Computed values

1. a (111) superlattice of perovskite SrTiO3 and CaHfO3, 3 and 1 cation planes in turn, stress-free, space group R3, pseudocubic axes a ≤ b ≤ c: PBEsol on r2SCAN+rVV10 geometries (remark: not checked against measurements) a-axis Born effective charge averaged over the Sr atoms 2.51 e, bb component of the Born effective charge tensor averaged over Sr sites 2.51 e, mean Born effective charge Z*$_{cc}$ of Sr 2.51 e, a-axis Born effective charge averaged over the Ca atoms 2.50 e, bb component of the Born effective charge tensor averaged over Ca sites 2.50 e, mean Born effective charge Z*$_{cc}$ of Ca 2.50 e
2. perovskite-phase SrTiO$_3$ with Sc occupying 1 of the Ti sites and F occupying 1 of the O sites in 4 formula units, stress-free P1 cell, most stable ordering found, pseudocubic frame with a ≤ b ≤ c: PBEsol on r2SCAN+rVV10 geometries (remark: not checked against measurements) a-axis Born effective charge averaged over the Sr atoms 2.45 e, bb component of the Born effective charge tensor averaged over Sr sites 2.59 e, mean Born effective charge Z*$_{cc}$ of Sr 2.55 e, a-axis Born effective charge averaged over the Ti atoms 6.74 e, bb component of the Born effective charge tensor averaged over Ti sites 5.93 e, mean Born effective charge Z*$_{cc}$ of Ti 6.41 e
3. perovskite-type SrTiO$_3$ in which barium replaces 4 of the strontium atoms in 8 formula units, one quasi-random cell, (111) film at +2% biaxial strain, space group Cc, pseudocubic axes a ≤ b ≤ c: PBEsol on r2SCAN+rVV10 geometries (remark: not checked against measurements; for one orientation of the dopants) a-axis Born effective charge averaged over the Sr atoms 2.59 e, bb component of the Born effective charge tensor averaged over Sr sites 2.59 e, mean Born effective charge Z*$_{cc}$ of Sr 2.59 e, a-axis Born effective charge averaged over the Ba atoms 2.77 e, bb component of the Born effective charge tensor averaged over Ba sites 2.76 e, mean Born effective charge Z*$_{cc}$ of Ba 2.76 e
4. coherent, periodic (110) multilayer of perovskite-phase SrTiO$_3$ and BaTiO$_3$, 3 and 1 cation planes in turn, stress-free, space group Pm, pseudocubic axes a ≤ b: PBEsol on r2SCAN+rVV10 geometries (remark: not checked against measurements) a-axis Born effective charge averaged over the Sr atoms 2.58 e, bb component of the Born effective charge tensor averaged over Sr sites 2.58 e, mean Born effective charge Z*$_{cc}$ of Sr 2.56 e, a-axis Born effective charge averaged over the Ba atoms 2.74 e, bb component of the Born effective charge tensor averaged over Ba sites 2.74 e, mean Born effective charge Z*$_{cc}$ of Ba 2.77 e
5. perovskite SrTiO3, (110) film at -1% biaxial strain, space group Imm2, pseudocubic axes a ≤ b: PBEsol on r2SCAN+rVV10 geometries (remark: not checked against measurements) a-axis Born effective charge averaged over the Sr atoms 2.55 e, bb component of the Born effective charge tensor averaged over Sr sites 2.55 e, mean Born effective charge Z*$_{cc}$ of Sr 2.52 e, a-axis Born effective charge averaged over the Ti atoms 7.23 e, bb component of the Born effective charge tensor averaged over Ti sites 7.23 e, mean Born effective charge Z*$_{cc}$ of Ti 7.33 e
6. perovskite-phase SrTiO$_3$ with 1 calcium substituted for titanium and 1 oxygen vacancy for every 8 formula units, stress-free P1 cell, most stable ordering found, pseudocubic frame with a ≤ b ≤ c: PBEsol on r2SCAN+rVV10 geometries (remark: not checked against measurements) a-axis Born effective charge averaged over the Sr atoms 2.62 e, bb component of the Born effective charge tensor averaged over Sr sites 2.47 e, mean Born effective charge Z*$_{cc}$ of Sr 2.48 e, a-axis Born effective charge averaged over the Ti atoms 6.02 e, bb component of the Born effective charge tensor averaged over Ti sites 6.23 e, mean Born effective charge Z*$_{cc}$ of Ti 6.14 e
7. Ruddlesden-Popper Sr2TiO4, (001) film at +1% biaxial strain, space group I4/mmm, the ideal Ruddlesden-Popper cell's axes a ≤ b: PBEsol on r2SCAN+rVV10 geometries (remark: not checked against measurements) a-axis Born effective charge averaged over the Sr atoms 2.37 e, bb component of the Born effective charge tensor averaged over Sr sites 2.37 e, mean Born effective charge Z*$_{cc}$ of Sr 2.72 e, a-axis Born effective charge averaged over the Ti atoms 6.91 e, bb component of the Born effective charge tensor averaged over Ti sites 6.91 e, mean Born effective charge Z*$_{cc}$ of Ti 5.25 e
8. perovskite-type SrTiO$_3$ in which hafnium replaces 1 of the titanium atoms in 4 formula units, P1 phase, (110) film, biaxial strain of +2%, a ≤ b in pseudocubic notation: PBEsol on r2SCAN+rVV10 geometries (remark: not checked against measurements; for one orientation of the dopants) a-axis Born effective charge averaged over the Sr atoms 2.52 e, bb component of the Born effective charge tensor averaged over Sr sites 2.51 e, mean Born effective charge Z*$_{cc}$ of Sr 2.60 e, a-axis Born effective charge averaged over the Hf atoms 6.35 e, bb component of the Born effective charge tensor averaged over Hf sites 6.43 e, mean Born effective charge Z*$_{cc}$ of Hf 6.37 e
9. perovskite-phase SrHfO$_3$ with Mg occupying 1 of the Hf sites and La occupying 2 of the Sr sites in 8 formula units, stress-free P1 cell, most stable ordering found, pseudocubic frame with a ≤ b ≤ c: PBEsol on r2SCAN+rVV10 geometries (remark: not checked against measurements) a-axis Born effective charge averaged over the Sr atoms 2.54 e, bb component of the Born effective charge tensor averaged over Sr sites 2.59 e, mean Born effective charge Z*$_{cc}$ of Sr 2.53 e, a-axis Born effective charge averaged over the La atoms 3.83 e, bb component of the Born effective charge tensor averaged over La sites 3.99 e, mean Born effective charge Z*$_{cc}$ of La 4.34 e
10. La/Al co-substituted Sr$_4$Ti$_3$O$_{10}$ (Ruddlesden-Popper phase, 1 La replacing Sr and 1 Al replacing Ti in 2 f.u.), lowest arrangement found, stress-free, space group C2, the ideal Ruddlesden-Popper cell's axes a ≤ b: PBEsol on r2SCAN+rVV10 geometries (remark: not checked against measurements) a-axis Born effective charge averaged over the Sr atoms 2.44 e, bb component of the Born effective charge tensor averaged over Sr sites 2.48 e, mean Born effective charge Z*$_{cc}$ of Sr 2.74 e, a-axis Born effective charge averaged over the La atoms 4.43 e, bb component of the Born effective charge tensor averaged over La sites 4.11 e, mean Born effective charge Z*$_{cc}$ of La 3.98 e
11. perovskite-type SrTiO$_3$ in which zirconium replaces 1 of the titanium atoms in 4 formula units, (111) film clamped to the lattice of SrRuO3, space group P1, pseudocubic axes a ≤ b ≤ c: PBEsol on r2SCAN+rVV10 geometries (remark: not checked against measurements; for one orientation of the dopants) a-axis Born effective charge averaged over the Sr atoms 2.49 e, bb component of the Born effective charge tensor averaged over Sr sites 2.51 e, mean Born effective charge Z*$_{cc}$ of Sr 2.60 e, a-axis Born effective charge averaged over the Zr atoms 6.50 e, bb component of the Born effective charge tensor averaged over Zr sites 6.48 e, mean Born effective charge Z*$_{cc}$ of Zr 6.59 e